Simulation summary

P63/mmc Mg(10-10) on Pnma SrCaSn(100) by r2SCAN+rVV10 with HSE06 band edges (remark: this method failed a lab check: a barrier's change between two metals on one substrate) => Schottky barrier height for electrons 0.218 eV, Schottky barrier height for holes 0.401 eV
Hf₃Si₂ (100) (P4/mbm)/BaMg₂Bi₂ (0001) (P-3m1) Schottky contact by r2SCAN+rVV10 with HSE06 band edges (remark: this method failed a lab check: a barrier's change between two metals on one substrate) => Schottky barrier height for electrons 0.124 eV
W (100) (Pm-3n)/Ag₂BaGeS₄ (001) (I-42m) interface by r2SCAN+rVV10 => minimum distance across the interface d_min 2.36 angstrom, potential step due to the interface dipole 0.942 eV
NiAl(110) on AlF3(11−20) (rhombohedral trifluoride structure) by r2SCAN+rVV10 (remark: this method failed a lab check: a work of adhesion's change between two substrates) => ideal work of separation 0.430 J/m², W_ad (capped at 2γ_metal) 0.435 J/m², contact angle θ 141 deg
amorphous HfO₂ covered by Nb₃Au by r2SCAN with HSE06 band edges (remark: a learned potential made the glass; doubtful) => Schottky barrier height for holes 4.02 eV
Pt₃Ge₂ (100) (Pnma)/SiO₂ (100) (P4₁2₁2) interface by r2SCAN+rVV10 => minimum distance across the interface d_min 1.84 angstrom
Pm-3m TmAu(100) on P63/mmc YSF(10-10) by r2SCAN+rVV10 (remark: this method failed a lab check: work of separation) => ideal work of separation 1.21 J/m²
Hf₂Ti₂N₃ (C2/m, monoclinic) by PBEsol => elastic shear modulus 136 GPa, Young's modulus of elasticity 341 GPa
MoS₂ monolayer contacted by Ir (111) by r2SCAN+rVV10 with HSE06 band edges (remark: this method failed a lab check: a barrier's change between two contacts, against spectra) => Schottky barrier height for electrons 0.741 eV, Schottky barrier height for holes 1.34 eV
La₂O₂Te (101) (I4/mmm) on a LaOF (101) (P4/nmm) substrate by r2SCAN+rVV10 with HSE06 band edges => VBO (La₂O₂Te − LaOF) 2.97 eV, CBO (La₂O₂Te − LaOF) -0.811 eV
Se (10-10) (P3₁21) on a MoSe₂ (0001) (P6₃/mmc) substrate by r2SCAN+rVV10 with HSE06 band edges => VBO (Se − MoSe₂) -0.0191 eV, CBO (Se − MoSe₂) 0.155 eV
LuN (100) (Fm-3m) on a ZrO₂ (001) (P4₂/nmc) substrate by r2SCAN+rVV10 with HSE06 band edges => VBO (LuN − ZrO₂) 3.66 eV, CBO (LuN − ZrO₂) -0.968 eV